* HfZrO4 (space group P-4m2), +2.4% biaxial strain in the (001) plane, other dimensions held: DFT-PBEsol avg. NN distance r_NN 2.087 Å, minimum distance from Zr to its nearest neighbors 2.092 Å, maximum first-shell bond length around zirconium 2.092 Å
* MgVF6 (space group C2/m), biaxially strained by +2% in the (100) plane: HISS computed bandgap 3.8 eV
* TiNiZn5 (space group P4/mmm): MS1 density of states N(E) averaged over approximately E_F ± 0.2 eV 0.440 states/eV per atom
* La2Ru3CoGa4 (space group P-4m2): optB88-vdW (remark: doubtful: it includes the strain energy of another functional's geometry) formation energy from the elements -0.4 eV/atom
* Pb3Si13 (space group R3m), +3% [0001] uniaxial strain: PET-OMAD-S (machine-learned potential) atomic volume 23 Å^3/atom
* Pd2CuPb (space group Pmmn): PET-OMat-S (machine-learned potential) bulk modulus B 108 GPa
* AgPt7 (space group R-3m): DFT-r2SCAN density ρ 19.72 g cm⁻³, avg. NN distance r_NN 2.783 Å, a-axis lattice constant 2.783 Å, c-axis lattice parameter 55.50 Å, mean Pt-site bond distance (CN = 12) 2.796 Å
* CoAg4Al3 (space group R3m), spins alternating (0001) planes: DFT-PBEsol density ρ 7.790 g cm⁻³, avg. NN distance r_NN 2.651 Å
* Y5Ti3N8 (space group R-3m): DFT-HSE06 formation energy from the elements -1.7 eV/atom
* MnPt2Al (space group Cmmm), +3% (010) biaxial strain, out-of-plane dimension fixed: DFT-PBEsol (remark: not the ground state) magnetic moment 1.1 μB/atom
* magnesium orthogermanate (space group I-42d), biaxially strained by +3% in the (001) plane: DFT-r2SCAN strain energy E_s 8.566 meV/atom, average of the two in-plane principal stresses (tension taken as positive) 4.088 GPa
* Ca2ZnSn (space group Fm-3m): DFT-PBEsol power reflection coefficient at 589 nm 52.42 %, refractive index at a wavelength of 589 nm 2.461, imaginary part of the refractive index at 589 nm 2.951, refractive index at a wavelength of 193 nm 0.609, imaginary part of the refractive index at 193 nm 1.569
* Zn4Ag4Bi3Sb (space group I4mm): DFT-PBEsol lowest zone-center optical phonon frequency (negative if imaginary) 37.60 1/cm
* Al2B2P3As (space group P3m1): DFT-HSE06 bulk modulus B 108 GPa
* NiAgCu2 (space group P2/m): EAM (force field) atomic volume 13 Å^3/atom
* PoSbBr (space group P3m1): rev-vdW-DF2 lowest zone-center optical phonon frequency (negative if imaginary) 68.01 1/cm
* MoCo2Al (space group Fm-3m), moments alternating up-down-up-down: DFT (LDA) largest atomic spin magnetic moment 0.610 μ_B
* Zr4CrCN4 (space group Imm2): DFT-r2SCAN magnetic moment 0.2 μB/atom
* Ge3Si2C (space group Cm), biaxially strained by +2% in the (001) plane: DFT-r2SCAN maximum first-shell bond length around carbon 2.090 Å, ε_zz (z normal to the (001) plane) -1.081 %
* CePtGa2 (space group Cmcm): PET-OMat-S (machine-learned potential) bulk modulus B 95 GPa
* double perovskite La2FeCoO6 (space group R-3): SCAN largest atomic spin magnetic moment 3.969 μ_B
* In6P3AsSb2 (space group P3m1): M06-HF computed minimum vertical band gap 4.214 eV
* Nb2V6SiGe3 (space group C2): MACE-MPA-0 (machine-learned potential) lowest zone-center optical phonon frequency (negative if imaginary) 95.77 1/cm
* Zr4IrZn3 (space group Pmmm): DFT-r2SCAN (remark: doubtful: it relaxed to a cell whose proportions differ from the given one's by over 8%) density of states N(E) averaged over approximately E_F ± 0.2 eV 0.558 states/eV per atom
* MoW5Ir4Ni2 (space group Cm), +2.4% (001) biaxial strain, out-of-plane dimension fixed: SOGGA density of states N(E) averaged over approximately E_F ± 0.4 eV 0.811 states/eV per atom
* C7H11NO5 (space group P-1), -2% [010] uniaxial strain: r2SCAN+D3(BJ) (remark: doubtful) hole conductivity effective mass (directional harmonic mean) 5.800 mₑ
* PdAu6In (space group I4/mmm): PET-OMat-S (machine-learned potential) C44 19.38 GPa, ν_VRH 0.436, speed of sound (longitudinal, polycrystalline) 3.022 km s⁻¹, transverse elastic wave velocity in the polycrystal 1.019 km s⁻¹, elastic Debye temperature θ_D 131.7 K
* Ti4Ir2Co4NiPtAl4 (space group I-42m), +2% [001] uniaxial strain: DFT-PBEsol magnetic moment 0.2 μB/atom
* CdPt2Al (space group P4/mmm): DFT-r2SCAN density ρ 14.00 g cm⁻³, avg. NN distance r_NN 2.673 Å, a-axis lattice constant 2.913 Å, c-axis lattice parameter 7.406 Å, mean Cd-site bond distance (CN = 12) 2.945 Å
* MoRu (space group R-3m): HSE12s density of states N(E) averaged over approximately E_F ± 0.2 eV 0.701 states/eV per atom, Fermi velocity averaged over the Fermi surface 7.523 10⁵ m/s
* C13H11Br2N2Sb (space group Cm), at 8 GPa: BEEF-vdW (remark: doubtful: the cell isn't fully relaxed) computed bandgap 1.8 eV
* CmPt2 (space group Fd-3m), +1% [111] uniaxial strain: DFT-PBEsol atomic volume 19 Å^3/atom